Fd-3m Ge_(1−x)C_x with x = 1.85% (8.1×10²⁰ substitutional C atoms per cm³) (neutral dopants on a regular lattice, r2SCAN cell of the dopant-free crystal, SOC off, L valley used for the CBM) was studied in TASK on r2SCAN geometries (remark: not checked against measurements; the doped cell is a semimetal), where its ΔEC on doping, lowest sublevel of the split edge equals -0.296 eV, its spectral weight of the lowest sublevel of the split CBM equals 65 %, its ΔEC on doping, 2nd-lowest sublevel of the split edge equals 0.366 eV and its spectral weight of the second-lowest level of the split conduction band edge equals 32 %.

A Zn atom (bonded to 4 O; 3.14 Å from the defect) at an O vacancy holding two H (charge 0; as two H on metals; the missing O was bonded to 2 In and 2 Zn; nearest metals Zn at 2.0 Å, In at 2.1 Å, In at 2.2 Å, Zn at 2.5 Å and Zn at 3.4 Å) in amorphous oxide with a metal composition of In:Ga:Zn = 2:1:1 was studied in r²SCAN (remark: such values missed their lab check; a learned potential made the glass), where its ⁶⁷Zn quadrupole coupling constant (C_Q) equals -15.5 MHz and its EFG tensor asymmetry equals 0.18.

Within PBE0-D3(BJ)//ωB97X-D3(BJ), the gas-phase ion-pair formation e⁻ + BCl2(dmae) → BCl(dmae)⁺ + Cl⁻ + e⁻ (dmae: 2-dimethylaminoethoxo) (remark: not checked against measurements) is found to have a thermodynamic threshold energy at 0 K of 5.88 eV.

The reaction Zr(NMe2)4 → Zr(NMe2)3* + NMe2* (Zr(NMe2)4 = tetrakis(dimethylamido)zirconium) at a full inhibitor layer of acetic acid (bound by AcOH + OH* → C2H3O2* + H2O; 4.5 per nm²), less one molecule per cell, on hydroxylated monoclinic ZrO₂(-111) facet bearing 4.5 bridging OH groups per square nanometer (1.33 nm² supercell, gas pressure 10 Pa) was studied in transition-state theory on rev-vdW-DF2//r2SCAN+rVV10 (remark: not checked against measurements; from a constrained structure, not a true saddle; in the adsorbed product the ligand only bridges to the surface; the product can fall back, so it assumes a further step that takes 1 s; with estimated vibrations), where its lg(r_net / s⁻¹) per site, competing pathways excluded, T = 150 °C equals -25.0, its lg(r_net / s⁻¹) per site, competing pathways excluded, T = 250 °C equals -24.3 and its lg(r_net / s⁻¹) per site, competing pathways excluded, T = 350 °C equals -23.8.